When Zr4Mo3 [P6/mmm] is calculated with r²SCAN, the colour CIELAB (L*) is 84, the colour CIELAB (a*) is 2, the colour CIELAB (b*) is 1 and the colour CIELAB (C*) is 2.

We ran r²SCAN on Ge1 P1 V6 [Pm3̄, cubic] and found that its colour CIELAB (L*) is 82, its colour CIELAB (a*) is 0.00, its colour CIELAB (b*) is 2 and its colour CIELAB (C*) is 2.

When La5 Mg1 [P4/mmm, tetragonal] is calculated with r²SCAN, the colour CIELAB (L*) is 83, the colour CIELAB (a*) is 2, the colour CIELAB (b*) is -4 and the colour CIELAB (C*) is 4.

When Ag1 Al2 Si1 Sr1 [Imm2, orthorhombic] is calculated with r²SCAN, the colour CIELAB (L*) is 75, the colour CIELAB (a*) is 2, the colour CIELAB (b*) is -7 and the colour CIELAB (C*) is 7.

When Hf2Ni [I4/mcm] is calculated with r²SCAN, the colour CIELAB (L*) is 82, the colour CIELAB (a*) is -1, the colour CIELAB (b*) is 6 and the colour CIELAB (C*) is 6.

When Ba2 Ge2 O1 Sc2 [I4/mmm, tetragonal] is calculated with r2SCAN+rVV10, the colour CIELAB (L*) is 68, the colour CIELAB (a*) is -4, the colour CIELAB (b*) is 2 and the colour CIELAB (C*) is 4.

When Ni1 Pt2 Sr2 [Immm, orthorhombic] is calculated with r²SCAN, the colour CIELAB (L*) is 74, the colour CIELAB (a*) is 0.00, the colour CIELAB (b*) is 2 and the colour CIELAB (C*) is 2.

We ran r²SCAN on Au1 Zn1 Zr1 [P6₃/mmc, hexagonal] and found that its colour CIELAB (L*) is 82, its colour CIELAB (a*) is 1, its colour CIELAB (b*) is 4 and its colour CIELAB (C*) is 4.

When KY2Ti2O5S2 [P4/mmm] is calculated with r²SCAN, the colour CIELAB (L*) is 40, the colour CIELAB (a*) is -2, the colour CIELAB (b*) is -6 and the colour CIELAB (C*) is 6.

When Co1 P1 Sc2 [P2₁/m, monoclinic] is calculated with r²SCAN, the colour CIELAB (L*) is 80, the colour CIELAB (a*) is -1, the colour CIELAB (b*) is 5 and the colour CIELAB (C*) is 5.

We ran r²SCAN on Ca1 N6 Y2 Zr3 [C2/m, monoclinic] and found that its colour CIELAB (L*) is 33, its colour CIELAB (a*) is 28, its colour CIELAB (b*) is -28 and its colour CIELAB (C*) is 39.

We ran r²SCAN on Ru4 Sc1 Y1 [F4̄3m, cubic] and found that its colour CIELAB (L*) is 90, its colour CIELAB (a*) is 0.00, its colour CIELAB (b*) is 1 and its colour CIELAB (C*) is 1.

We ran r²SCAN on Au5 Sr1 [R32, rhombohedral] and found that its colour CIELAB (L*) is 83, its colour CIELAB (a*) is -2, its colour CIELAB (b*) is 15 and its colour CIELAB (C*) is 15.

We ran r²SCAN on Ca2 Cu3 Si4 Zn1 [P4̄m2, tetragonal] and found that its colour CIELAB (L*) is 73, its colour CIELAB (a*) is -2, its colour CIELAB (b*) is 3 and its colour CIELAB (C*) is 4.

When Ag1 Cu1 La2 [Pmn2₁, orthorhombic] is calculated with r²SCAN, the colour CIELAB (L*) is 81, the colour CIELAB (a*) is 1, the colour CIELAB (b*) is 10 and the colour CIELAB (C*) is 10.

We ran r²SCAN on Ir2 Sb2 Sr1 [P2₁/m, monoclinic] and found that its colour CIELAB (L*) is 76, its colour CIELAB (a*) is 1, its colour CIELAB (b*) is 9 and its colour CIELAB (C*) is 9.

When As1 Ge2 Pd6 [P6̄2m, hexagonal] is calculated with r²SCAN, the colour CIELAB (L*) is 81, the colour CIELAB (a*) is -2, the colour CIELAB (b*) is 6 and the colour CIELAB (C*) is 7.

We ran r²SCAN on CaTa2Ru3 [P4/mmm] and found that its colour CIELAB (L*) is 77, its colour CIELAB (a*) is -2, its colour CIELAB (b*) is 1 and its colour CIELAB (C*) is 2.

We ran r²SCAN on AlB2-type TiB₂ and found that its colour CIELAB (L*) is 79, its colour CIELAB (a*) is 0.00, its colour CIELAB (b*) is 5 and its colour CIELAB (C*) is 5.

We ran r²SCAN on Al1 Ca2 Cu3 [P6₃/mmc, hexagonal] and found that its colour CIELAB (L*) is 85, its colour CIELAB (a*) is -2, its colour CIELAB (b*) is 7 and its colour CIELAB (C*) is 7.

We ran r²SCAN on La3 Pd1 Ru2 [P4/mmm, tetragonal] and found that its colour CIELAB (L*) is 78, its colour CIELAB (a*) is 0.00, its colour CIELAB (b*) is 1 and its colour CIELAB (C*) is 1.

When Cu1 P1 S1 [Pnma, orthorhombic] is calculated with r²SCAN, the colour CIELAB (L*) is 65, the colour CIELAB (a*) is 0.00, the colour CIELAB (b*) is -6 and the colour CIELAB (C*) is 6.

We ran r²SCAN on BaRuRhGe2 [I-4m2] and found that its colour CIELAB (L*) is 72, its colour CIELAB (a*) is -1, its colour CIELAB (b*) is 2 and its colour CIELAB (C*) is 2.

When Ca3Pd2Sn4 [C2/m] is calculated with r²SCAN, the colour CIELAB (L*) is 74, the colour CIELAB (a*) is 1, the colour CIELAB (b*) is -4 and the colour CIELAB (C*) is 4.

When Au1 Rh1 Ti1 [Cmcm, orthorhombic] is calculated with r²SCAN, the colour CIELAB (L*) is 80, the colour CIELAB (a*) is 0.00, the colour CIELAB (b*) is 2 and the colour CIELAB (C*) is 2.

We ran r²SCAN on Au6 In1 Y2 [C2/m, monoclinic] and found that its colour CIELAB (L*) is 80, its colour CIELAB (a*) is 1, its colour CIELAB (b*) is 7 and its colour CIELAB (C*) is 7.

We ran r²SCAN on As3 Ge1 Zr2 [P4̄m2, tetragonal] and found that its colour CIELAB (L*) is 75, its colour CIELAB (a*) is -2, its colour CIELAB (b*) is -3 and its colour CIELAB (C*) is 4.

We ran r2SCAN+rVV10 on H2 Mn1 Se2 [C2/m, monoclinic] and found that its colour CIELAB (L*) is 63, its colour CIELAB (a*) is 0.00, its colour CIELAB (b*) is -2 and its colour CIELAB (C*) is 2.

When Bi1 Mg14 Zn1 [Amm2, orthorhombic] is calculated with r²SCAN, the colour CIELAB (L*) is 94, the colour CIELAB (a*) is 0.00, the colour CIELAB (b*) is -1 and the colour CIELAB (C*) is 1.

We ran r²SCAN on Cu1 S1 Se1 [Pmn2₁, orthorhombic] and found that its colour CIELAB (L*) is 53, its colour CIELAB (a*) is 3, its colour CIELAB (b*) is -15 and its colour CIELAB (C*) is 15.

When Cu1 Pd4 Sb2 [P4/mmm, tetragonal] is calculated with r²SCAN, the colour CIELAB (L*) is 72, the colour CIELAB (a*) is 8, the colour CIELAB (b*) is 18 and the colour CIELAB (C*) is 19.

We ran r²SCAN on Ca3Ni2P3 [Cmcm] and found that its colour CIELAB (L*) is 68, its colour CIELAB (a*) is 3, its colour CIELAB (b*) is -2 and its colour CIELAB (C*) is 3.